DFT results

When a (010)-oriented surface of monoclinic MgO4W (terminated by 2 O over Mg) is calculated with DFT (r2SCAN), the azimuthally averaged tensile surface stress is 0.8 N/m.

We ran r²SCAN with HSE06 band edges on Ag vacancy in AgBiCr2O8 (space group I-4) (in equilibrium with the phases into which the crystal would decompose) (remark: further charges may be stable; By its imaginary polar vibration the perfect crystal would distort at 0 K, and these numbers are for the undistorted form) and found that its formation energy at the VBM for charge state +1 is 1.46 eV and its formation energy at the VBM for charge state -1 is 2.50 eV.

We ran DFT (r2SCAN) on the (Mg_Hf + Mg_Hf) complex in ferroelectric orthorhombic HfO2 and found that its metastable (-/2-) defect level above the top of the valence band is 0.40 eV and its metastable (2-/3-) defect level above the top of the valence band is 1.19 eV.

We ran DFT (r2SCAN) on a (111)-oriented surface of cubic CTi2 (terminated by half a plane of C over 4 Ti) and found that its azimuthally averaged tensile surface stress is 0.9 N/m.

When a (103)-oriented surface of Magnéli phase O13V7 (terminated by half a plane of O over half a plane of O and O) is calculated with DFT (r2SCAN), the vacuum work function is 5.13 eV.

We ran r²SCAN with HSE06 band edges on Ag vacancy in AgNO3 (space group R3c) (remark: further charges may be stable) and found that its (0/-) defect level above the top of the valence band is 1.35 eV and its (0/-) defect level below the bottom of the conduction band is 2.23 eV.

When the (N_O + N_O) complex in monoclinic GaInO4Zn (space group No. 10) (an ordered alloy) is calculated with DFT (r2SCAN), the (2+/+) defect level above the top of the valence band is 1.01 eV, the (+/-) defect level above the top of the valence band is 1.14 eV and the (-/2-) defect level above the top of the valence band is 1.49 eV.

We ran r²SCAN+rVV10 with HSE06 band edges on an O_As center in cubic Al4As3Sb (space group No. 215) (in the growth that favours it most) and found that its formation energy ΔE_f with the Fermi level at the center of the bandgap is 2.67 eV.

When a (0001)-oriented surface of trigonal As2S6SnTl2 (space group No. 147) (terminated by Tl over 3 S) is calculated with r²SCAN+rVV10, the azimuthally averaged tensile surface stress is 0.2 N/m.

When a (01-11)-oriented surface of trigonal Bi2Mg4O9 (space group No. 165) (terminated by O over Mg and O, from the bulk band edges) is calculated with DFT (r2SCAN), the E_vac − E_VBM is 6.54 eV.

When a Si_Ti center in titanite (CaO5SiTi) (space group No. 15) is calculated with hybrid DFT (HSE06), the (+/0) defect level above the top of the valence band is 1.09 eV and the (+/0) defect level below the bottom of the conduction band is 3.59 eV.

We ran DFT (r2SCAN) on an isolated Al solute atom in cubic InSc3 (remark: it replaces In; with a chemical potential of -1.46 eV for the replaced atom) and found that its enthalpy of dissolution of the solute from its elemental form is -1.02 eV.

When an As_Te center in h-GaTe is calculated with r²SCAN+rVV10 with HSE06 band edges, the (0/-) defect level above the top of the valence band is 0.04 eV and the (0/-) defect level below the bottom of the conduction band is 0.86 eV.

When a (010)-oriented surface of orthorhombic CuS2Y (space group No. 19) (terminated by S over S) is calculated with DFT (r2SCAN), the outward relaxation of surface S atoms relative to the slab center is 0.06 angstrom.

When the (001) surface of Hf2Pt2InSb (space group I-42d) (ending in half a plane of Pt over Hf2InSb) is calculated with DFT (r2SCAN), the specific surface energy is 1.95 J m⁻².

When Hf2Nb2C3 (space group C2/m) is calculated with DFT (r2SCAN), the average volume per atom is 13.4 Å³/atom.

We ran r²SCAN with HSE06 band edges on K on Ba's site in BaW2TeO9 (space group P21) and found that its (0/-) defect level above the top of the valence band is 0.97 eV and its (0/-) defect level below the bottom of the conduction band is 3.64 eV.

When a F_O center in monoclinic GaNbO4 (space group No. 12) (site 4i at 0.14 0 0.02) is calculated with r²SCAN with HSE06 band edges (remark: further charges may be stable), the 300 K emission peak width (FWHM) for capture of a VBM hole by the 0 charge state is 0.62 eV.

We ran DFT (r2SCAN) on the (Ga_Si + Vac_Si) complex in 4H-CSi (remark: Ga_Si–v_Si(-1) can rearrange into a lower defect; Ga_Si–v_Si can rearrange into a lower defect; v_Si can rearrange into a lower defect) and found that its association energy (Ga_Si′ + Vac_Si^{×} → (Ga_Si-Vac_Si)′, energy cost of separating the pair) is -0.14 eV.

When a N_In center in monoclinic Al3InN4 (space group No. 8) (in equilibrium with the phases into which the crystal would decompose) is calculated with r²SCAN with HSE06 band edges, the formation energy at the VBM for charge state +1 is 4.34 eV, the formation energy at the VBM for charge state 0 is 5.99 eV, the formation energy at the VBM for charge state -1 is 8.26 eV and the formation energy at the VBM for charge state -2 is 12.14 eV.

We ran DFT (r2SCAN) on the (010) surface of La2AgP2O (space group C2/m) (ending in La2AgP2O over La2AgP2O, from the bulk band edges) and found that its E_vac − E_VBM is 3.41 eV.

When a Mg_Ge center in olivine-type GeMg2Se4 is calculated with r²SCAN with HSE06 band edges (remark: further charges may be stable), the E_ZPL (electron capture, initial charge +2) is 1.45 eV, the relaxation energy E_rel (electron capture, initial charge +2) is 1.08 eV, the mean phonon energy E_ph for capture of an electron by the +2 charge state is 15 meV, the lower bound on the HR factor for electron capture at charge +2 is 70.0 and the classical energy barrier to non-radiative electron capture by the defect in charge state +2 is 0.03 eV.

When a Co_Cu center in monoclinic Cu2HgSSiTe3 (space group No. 8) is calculated with r²SCAN+rVV10 with HSE06 band edges (remark: further charges may be stable), the (+/0) defect level above the top of the valence band is 0.37 eV and the (+/0) defect level below the bottom of the conduction band is 0.42 eV.

When N on Se's site next to a vacancy of W in 2H-WSe2 (space group P63/mmc) is calculated with hybrid DFT (HSE06) (remark: another spin is within 0.1 eV), the total magnetization for charge state q = -1 is 2 μB.